First-principles data

[RPBE//rev-vdW-DF2] cyclo[CH(SiH2)CHCHCHCH]* ⟶ (Cp)* + SiH2* on CoSi(100) with mixed Co/Si termination: forward barrier Ea,fwd, referenced to the adsorbed reactant = 0.72 eV
[HSE06 ΔSCF on r2SCAN+rVV10 geometries] bare GaN(10-10), surface N atom (bonded to 4 Ga; 0.9 Å below the surface's top heavy atom; one of 6 alike) (remark: its lab check passed, but had no case like this): N 1s photoelectron peak position on a vacuum-referenced binding-energy scale calibrated with one experimental line = 402.25 eV, N 1s CLS relative to the substrate component = 0.46 eV
[PBE0-D3(BJ)] gas-phase reaction [AlF3]2 → 2 AlF3: heat of dissociation at 298 K = 199.1 kJ mol⁻¹, molar reaction entropy Δ_rS_m at 298 K and 1 bar = 167 J/(mol K)
[ωB97M-V without VV10//ωB97X-D3(BJ)] gaseous PCl2(NCO), name: dichloro(isocyanato)phosphine (remark: not checked against measurements): electronic contribution to the mean static polarizability = 11.5 Å³
[HSE06] rhombohedral LaAlO3, oxygen–aluminum divacancy, global-minimum configuration found for each charge state (remark: rough, as the host's stress is far from linear; the supercell may bias an open shell's anisotropy; it may have changed its form; not checked against measurements): change in defect formation energy at -2% biaxial strain in the (001) plane for charge state -2, with the Fermi level at the VBM = 43 meV
[r2SCAN+rVV10] H-free a-SiO_xC_y with 9 at.% C (cell composition Si42C10O64), reaction Si-C + H2 → Si-H + H-C of one molecule with one Si-C bond, reaction at Si having 2 Si–O and 2 Si–C bonds, cleaving a representative 1.89 Å bond to C that is 4-fold coordinated by Si at 84°, 103° and 112° to the cleaved bond (remark: barely checked against measurements; the glass is a bond-switching model; other bonds change too; probably about 0.2 eV too low, to judge by coupled cluster on molecules): energy of the activated complex relative to the free gas and the bare glass = 3.06 eV, activation energy relative to the molecule's lowest-energy state next to the bond = 2.84 eV
[r2SCAN] amorphous 3:1:1 indium-gallium-zinc oxide, O atom (bonded to 4 In; 2.75 Å from the defect) at interstitial H (charge -1; as H on metal; nearest metals In at 2.0 Å, In at 2.0 Å, In at 2.8 Å, In at 2.9 Å and In at 3.0 Å) (remark: not checked against measurements; a learned potential made the glass; usually not the lowest form at this charge; includes a lasting rearrangement of the glass; without the cell's charged background, about 0.2 eV higher per unit of positive charge; with the core hole its sign may differ): O 1s binding energy shift without final-state effects, relative to the O average in the defect-free film = 0.19 eV, O 1s binding energy shift without final-state effects, relative to the same atom in the absence of the defect = 0.03 eV
[r2SCAN+rVV10] layer-ordered wurtzite GaN with Sc on 41.7% of cation sites, filling one basal plane after the next adjacent one, supercell of Ga28Sc20N48, σij = 0 for all components: (Z*11 + Z*22)/2 of Sc, mean, with axis 3 along c = 3.14 e, mean transverse (Born) effective charge Z*T of Sc for displacement and polarization along c = 3.11 e, (Z*11 + Z*22)/2 of Ga, mean, with axis 3 along c = 2.73 e, mean transverse (Born) effective charge Z*T of Ga for displacement and polarization along c = 2.86 e, (Z*11 + Z*22)/2 of N, mean, with axis 3 along c = -2.90 e, mean transverse (Born) effective charge Z*T of N for displacement and polarization along c = -2.96 e